trigonal SiGe₂ (P3̄m1, #164) | LDA | cell volume per atom 21.0 Å³/atom
BP (P-6m2) | PBE | electronic DOS in a window of about ±0.2 eV centered on the Fermi energy 0.316 states/eV per atom | average electron speed at the Fermi level 14.11 10⁵ m/s | ΔE relative to the ZB phase 1300 meV per atom
hexagonal Zn₅Ga (P6̄m2, #187), -1.5% axial strain in the [11̄00] direction | PBEsol | mean transverse normal strain 0.912 %
Mo2Re (Fmmm), -1% biaxial strain in the (001) plane | PET-OMat-S (machine-learned potential) | strain energy per atom 4.237 meV per atom | average of the two in-plane principal stresses (tension taken as positive) -4.485 GPa